DFT results

InSc2YN4 [I-4m2], +0.8% uniaxial strain along [110]; PET-OMat-S (machine-learned potential); atomic volume: 12.8 Å³/atom
OsCs2Br6 [Fm-3m]; HSEsol; computed energy band gap: 0.00 eV
Al3B3N5As [P3m1], on the lattice of Al3B3N5P; DFT-LDA (remark: doubtful: the cells may differ in a second way, such as a distortion that only some of them made, so their differences needn't come from the stated change); DOS near E_F (about ±0.4 eV): 0.113 states/eV per atom
CaSrTi2O6 [Pmm2]; GGA-PBE; ρ: 4.325 g/cm^3; average distance from each atom to its closest neighbor: 2.013 Å; lattice parameter along the a axis: 3.879 Å; b: 7.755 Å; lattice parameter c: 4.078 Å; ⟨d_NN⟩ (Ti site, 6-fold coordination): 1.984 Å
Ti5Pt5Ge3Si2 [R3m], -1.2% biaxial strain in the (0001) plane; GGA-PBEsol; computed minimum direct energy gap: 1.276 eV
MoWO6 [P4mm]; HSE03; computed energy band gap: 0.99 eV
Au4Y3 [R-3]; GGA-PBEsol; DOS near E_F (about ±0.4 eV): 0.602 states/eV per atom
hexagonal boron nitride, started as P63/mmc; MACE-MPA-0 (machine-learned potential) (remark: doubtful: it includes the strain energy of another functional's geometry); ΔE (vs. P-6m2 phase): 2.36 meV per atom